Computed values

When Ni4W(101) surface in I4/m (9.0 Å film) is calculated with hybrid DFT (HSE06), the mean density of states in a window of roughly ±0.2 eV centred on EF is 0.482 states/eV per atom.
We ran hybrid DFT (HSE06) on Au3Pd4Ta2(001) surface in C2/m (16.3 Å film) and found that its mean density of states in a window of roughly ±0.2 eV centred on EF is 0.319 states/eV per atom.
When the (110) surface of ScZrRuGa in P4mm (11.5 Å film) is calculated with OFR2, the mean density of states in a window of roughly ±0.2 eV centred on EF is 0.651 states/eV per atom.
We ran DFT-PBEsol on the (11-20) surface of Au3ZnSn3 in R-3 (7.9 Å film) (remark: doubtful) and found that its mean density of states in a window of roughly ±0.2 eV centred on EF is 0.382 states/eV per atom.
We ran hybrid DFT (HSE06) on Co4GaSc5 in P4/mmm and found that its mean density of states in a window of roughly ±0.2 eV centred on EF is 0.304 states/eV per atom, its spin polarization P close to the Fermi level is 3.60 % and its maximum atom-resolved spin moment is 1.561 Bohr magnetons.
We ran DFT-PBEsol on a (100)-oriented film of SiTaTi (about 11 Å thick (on the ordered crystal's own axes)) and found that its mean density of states in a window of roughly ±0.2 eV centred on EF is 0.836 states/eV per atom.
We ran r²SCAN+D3(BJ) on the (10-10) surface of Sr2YS3 in P-3m1 (10.5 Å film) and found that its mean density of states in a window of roughly ±0.2 eV centred on EF is 0.394 states/eV per atom.
When a (111)-oriented film of Rh3Ta (about 11 Å thick, with Pd for the outermost Rh) is calculated with DFT (r2SCAN), the mean density of states in a window of roughly ±0.2 eV centred on EF is 0.726 states/eV per atom.
We ran hybrid DFT (HSE06) on In3Pd2(11-20) surface in P-3m1 (9.1 Å film) and found that its mean density of states in a window of roughly ±0.2 eV centred on EF is 0.302 states/eV per atom.
When AgAu3Pd3(0001) surface in P63/m (11.7 Å film) is calculated with BEEF-vdW, the mean density of states in a window of roughly ±0.2 eV centred on EF is 0.627 states/eV per atom.
We ran HSE12s on AlC4Nb2Ti(010) surface in C2/m (7.7 Å film) and found that its mean density of states in a window of roughly ±0.2 eV centred on EF is 0.240 states/eV per atom.
We ran HSE12s on CMo2Pt(10-10) surface in P-3m1 (5.0 Å film) (remark: doubtful) and found that its mean density of states in a window of roughly ±0.2 eV centred on EF is 0.530 states/eV per atom.